amorphous HfO2 film surface with an areal OH density of 6.7/nm², reaction O-H* + Hf(OiPr)4 → O-Hf(OiPr)3* + iPrOH (Hf(OiPr)4 = tetraisopropoxohafnium) at a full inhibitor layer of (dimethylamino)trimethylsilane (bound by SiMe3(NMe2) + H* → SiC3H9* + C2H7N; 2.5 per nm²), less one molecule per cell,, 1.19 nm² cell, gas at 10 Pa / transition-state theory on r²SCAN+rVV10 (remark: not checked against measurements; one patch of a glass that a learned potential made; with estimated vibrations) / log10 of the site-normalised net rate (s⁻¹) at 150 °C, parallel reactions not considered 4.1 / log10 of the site-normalised net rate (s⁻¹) at 250 °C, parallel reactions not considered 3.9 / log10 of the site-normalised net rate (s⁻¹) at 350 °C, parallel reactions not considered 2.8